v2-sregTM gives Y2ZrIr3 (space group P4/mmm) (+2% biaxial strain in the (001) plane) (remark: doubtful) a density of states within about 0.2 eV of the Fermi level of 0.631 states/eV per atom.